α-cristobalite SiO2(101) with 4.9 Si-H per nm², etch step (*O)3SiH + HF(g) + H2O(g) → (*O)3SiF + H2(g) + H2O(g) (HF replacing H, with H2O as the proton's relay), 1.63 nm² cell by r2SCAN+rVV10 → transition-state Hirshfeld charge of the reacting fluorine atom -0.20 e, transition-state Hirshfeld charge of the reacting oxygen atom -0.11 e, vacuum-aligned highest occupied level of the product slab, free of gaseous products -8.30 eV, lowest unoccupied energy level of the slab relative to vacuum after the reaction step and removal of any gaseous product -0.94 eV, dipole moment change Δμ<sub>z</sub> per cell (z pointing out of the surface, after minus before the step, any volatile product removed) -0.16 e Å